Crystal  Symmetry  System  Functional  Result  observed
tetragonal Li6TiSi  P4/nmm, tetragonal  -  DFT (r2SCAN)  density 1.27 g/cm^3; formation energy ΔE_cp relative to the most competing phases 115 meV per atom; cohesive energy 2.46 eV/atom; DOS at the Fermi level 0.46 per eV per atom  -
Fe5Co3  P4/mbm  -  DFT (r2SCAN)  density 8.31 g/cm^3; formation energy ΔE_cp relative to the most competing phases -1 meV per atom; cohesive energy 4.87 eV/atom; DOS at the Fermi level 0.25 per eV per atom  -
trigonal NiIn2Te4  P-3m1, trigonal  -  r2SCAN+rVV10  density 6.03 g/cm^3; formation energy ΔE_cp relative to the most competing phases 48 meV per atom; cohesive energy 3.20 eV/atom  -
monoclinic ZnAl2Se4  C2/m, monoclinic  -  DFT (r2SCAN)  density 4.83 g/cm^3; formation energy ΔE_cp relative to the most competing phases 169 meV per atom; cohesive energy 3.50 eV/atom  ZnAl2Se4 (I-4): density 4.37 g/cm³ (direct experimental density, not x-ray)
monoclinic Co3In2P4  Pm, monoclinic  -  r2SCAN+rVV10  density 6.45 g/cm^3; formation energy ΔE_cp relative to the most competing phases 63 meV per atom; cohesive energy 4.20 eV/atom; DOS at the Fermi level 0.34 per eV per atom  -
monoclinic Bi2NbO5  P2/m, monoclinic  -  r2SCAN+rVV10  density 7.73 g/cm^3; formation energy ΔE_cp relative to the most competing phases 210 meV per atom; cohesive energy 5.11 eV/atom  -
Cr3B7O13Br  F-43c  -  DFT (r2SCAN)  density 3.87 g/cm^3; formation energy ΔE_cp relative to the most competing phases -27 meV per atom; cohesive energy 6.23 eV/atom  -
MnFe5B3  C2/m  -  DFT (r2SCAN)  density 7.13 g/cm^3; formation energy ΔE_cp relative to the most competing phases 64 meV per atom; cohesive energy 5.22 eV/atom; DOS at the Fermi level 0.46 per eV per atom  -
AgTiO3  Cmmm  -  hybrid DFT (HSE06)  density 5.83 g/cm^3; formation energy ΔE_cp relative to the most competing phases 175 meV per atom  -
TaN2  Cmcm  -  DFT (r2SCAN)  density 8.35 g/cm^3; formation energy ΔE_cp relative to the most competing phases 109 meV per atom; cohesive energy 6.87 eV/atom  -
monoclinic AgAuF5  C2, monoclinic  -  r2SCAN+rVV10  density 6.71 g/cm^3; formation energy ΔE_cp relative to the most competing phases 42 meV per atom; cohesive energy 2.86 eV/atom  -
orthorhombic LaGaWO6  Pmmn, orthorhombic  -  DFT (r2SCAN)  density 7.07 g/cm^3; formation energy ΔE_cp relative to the most competing phases 48 meV per atom; cohesive energy 6.26 eV/atom  -
monoclinic Gd2CrTiO6  P21/c, monoclinic  -  r2SCAN+U  density 7.33 g/cm^3  -
cubic V5Fe2Si  Pn-3m, cubic  -  DFT (r2SCAN)  density 6.57 g/cm^3; formation energy ΔE_cp relative to the most competing phases 106 meV per atom; cohesive energy 4.87 eV/atom; DOS at the Fermi level 0.37 per eV per atom  -
PtAuO4  R-3m  -  DFT (r2SCAN)  density 9.80 g/cm^3; cohesive energy 3.67 eV/atom; DOS at the Fermi level 0.111 per eV per atom  -
orthorhombic Ti3PtP2  Pmm2, orthorhombic  -  r2SCAN+rVV10  density 7.73 g/cm^3; formation energy ΔE_cp relative to the most competing phases 91 meV per atom; cohesive energy 5.81 eV/atom; DOS at the Fermi level 0.52 per eV per atom  -
triclinic In2GeTe4  P-1, triclinic  -  r2SCAN+rVV10  density 5.84 g/cm^3; formation energy ΔE_cp relative to the most competing phases 45 meV per atom; cohesive energy 3.05 eV/atom  -
tetragonal K2SrRu2O7  I4/mmm, tetragonal  -  DFT (r2SCAN)  density 4.95 g/cm^3; formation energy ΔE_cp relative to the most competing phases -11 meV per atom; cohesive energy 4.74 eV/atom  -
fcc In  -  no spin  DFT (r2SCAN)  density 7.27 g/cm^3; cohesive energy 2.40 eV/atom; DOS at the Fermi level 0.436 per eV per atom  In (I4/mmm): cohesive energy 2.52 eV per atom (298 K); In (distorted cubic close-packed, I4/mmm): density 7.29 g/cm³ (298 K)
orthorhombic Li3Sc5Ga3H5  Imm2, orthorhombic  -  DFT (r2SCAN)  density 3.39 g/cm^3; formation energy ΔE_cp relative to the most competing phases 52 meV per atom; cohesive energy 3.37 eV/atom; DOS at the Fermi level 0.30 per eV per atom  -
hexagonal Zr2VFe3  P63/mmc, hexagonal  -  DFT (PBEsol)  density 7.89 g/cm^3; formation energy ΔE_cp relative to the most competing phases 16 meV per atom; DOS at the Fermi level 1.00 per eV per atom  -
orthorhombic Y2MnBBi  Cmcm, orthorhombic  -  r2SCAN+rVV10  density 6.75 g/cm^3; formation energy ΔE_cp relative to the most competing phases 92 meV per atom; cohesive energy 4.80 eV/atom; DOS at the Fermi level 0.64 per eV per atom  -
monoclinic MgGa2O2  P21/m, monoclinic  -  DFT (r2SCAN)  density 4.88 g/cm^3; formation energy ΔE_cp relative to the most competing phases 69 meV per atom; cohesive energy 4.45 eV/atom; DOS at the Fermi level 0.06 per eV per atom  -
orthorhombic ScCoGe  Pnma, orthorhombic  -  DFT (r2SCAN)  density 6.34 g/cm^3; cohesive energy 4.90 eV/atom; DOS at the Fermi level 0.292 per eV per atom  -
tetragonal SrYPd2Bi3  P4/nmm, tetragonal  -  DFT (r2SCAN)  density 8.93 g/cm^3; formation energy ΔE_cp relative to the most competing phases 130 meV per atom; cohesive energy 3.70 eV/atom; DOS at the Fermi level 0.65 per eV per atom  -
ZnSc2CrO6  P1  -  r2SCAN+U  density 4.57 g/cm^3; formation energy ΔE_cp relative to the most competing phases 70 meV per atom  -
monoclinic TcOsSb4  P2/m, monoclinic  -  DFT (r2SCAN)  density 9.72 g/cm^3; cohesive energy 4.14 eV/atom; DOS at the Fermi level 0.37 per eV per atom  -
monoclinic CaMnO(SeO3)  P21/c, monoclinic  -  r2SCAN+U  density 3.97 g/cm^3; formation energy ΔE_cp relative to the most competing phases 122 meV per atom  -
monoclinic Hg2GeBi4  Pm, monoclinic  -  r2SCAN+rVV10  density 9.84 g/cm^3; formation energy ΔE_cp relative to the most competing phases 45 meV per atom; cohesive energy 2.20 eV/atom; DOS at the Fermi level 0.16 per eV per atom  -
rhombohedral Fe3Co3Si2  R3m, rhombohedral  -  DFT (r2SCAN)  density 7.66 g/cm^3; formation energy ΔE_cp relative to the most competing phases -2 meV per atom; cohesive energy 5.07 eV/atom; DOS at the Fermi level 0.18 per eV per atom  -
monoclinic CuIn2Si2N5  P21, monoclinic  -  DFT (r2SCAN)  density 5.94 g/cm^3; formation energy ΔE_cp relative to the most competing phases 82 meV per atom; cohesive energy 4.75 eV/atom  -
SnMo2Se5  P21  -  r2SCAN+rVV10  density 6.45 g/cm^3; formation energy ΔE_cp relative to the most competing phases 21 meV per atom; cohesive energy 4.29 eV/atom  -